Sr$_2$SnSe$_2$S$_2$ [Ama2] by LAK → computed LAK direct–fundamental gap difference 0.00 eV